Simulation summary

Calculations on monoclinic La4S2Se3Te in Pm, monoclinic with r²SCAN+D3(BJ) yield an average distance d_avg from Te to the 3 nearest atoms of 3.089 Å and an average distance d_avg from Se to the 3 nearest atoms of 2.873 Å.

With r²SCAN+D3(BJ), we obtain for monoclinic InSSb3Se4Te in Cm, monoclinic an average distance d_avg from Te to the 3 nearest atoms of 2.914 Å and an average distance d_avg from Se to the 3 nearest atoms of 2.794 Å.

Calculations on monoclinic ordered Lu2Te1.5S1.5 in Pm, monoclinic with HSE06 yield an average distance d_avg from Te to the 3 nearest atoms of 2.984 Å and an average distance d_avg from S to the 3 nearest atoms of 2.688 Å.

Calculations on monoclinic SSeTe2W2 in Cm, monoclinic with r²SCAN+rVV10 yield an average distance d_avg from Te to the 3 nearest atoms of 2.707 Å and an average distance d_avg from Se to the 3 nearest atoms of 2.536 Å.

Calculations on monoclinic S5Sn3TaTe3 in Pm, monoclinic with r²SCAN+rVV10 yield an average distance d_avg from Te to the 3 nearest atoms of 2.901 Å.

Calculations on triclinic Ga2SSeTe2Zn in P1, triclinic with r²SCAN yield an average distance d_avg from Te to the 3 nearest atoms of 2.620 Å.

With r²SCAN+D3(BJ), we obtain for monoclinic Pt2S2SnTe4 in C2/m, monoclinic an average distance d_avg from Te to the 3 nearest atoms of 2.711 Å.

With HSE06, we obtain for monoclinic ordered Lu2Te0.5S2.5 in Pm, monoclinic an average distance d_avg from Te to the 3 nearest atoms of 2.913 Å and an average distance d_avg from S to the 3 nearest atoms of 2.688 Å.

With rVV10, we obtain for monoclinic Sn3Te8Zr in P2/m, monoclinic an average distance d_avg from Te to the 3 nearest atoms of 3.070 Å.

With r²SCAN+D3(BJ), we obtain for triclinic Hf2S3Sn2Te5 in P1, triclinic an average distance d_avg from Te to the 3 nearest atoms of 2.972 Å.

With rVV10, we obtain for triclinic SeSnTe in P1, triclinic an average distance d_avg from Te to the 3 nearest atoms of 3.107 Å.

Calculations on BiSbSTeSe in Cm with r²SCAN+D3(BJ) yield an average distance d_avg from Te to the 3 nearest atoms of 3.082 Å and an average distance d_avg from Se to the 3 nearest atoms of 2.940 Å.

With r²SCAN, we obtain for HgGaAlTe2SSe in P1 an average distance d_avg from Te to the 3 nearest atoms of 2.680 Å.

Calculations on monoclinic ordered SnS1.5Te0.5 in C2/m, monoclinic with r²SCAN+D3(BJ) yield an average distance d_avg from Te to the 3 nearest atoms of 2.878 Å.

Calculations on Al4TeSe3At4 in P1 with r²SCAN+D3(BJ) yield an average distance d_avg from Te to the 3 nearest atoms of 2.654 Å.

Calculations on monoclinic S2Sn2Te in C2/m, monoclinic with rVV10 yield an average distance d_avg from Te to the 3 nearest atoms of 2.979 Å and an average distance d_avg from S to the 3 nearest atoms of 2.787 Å.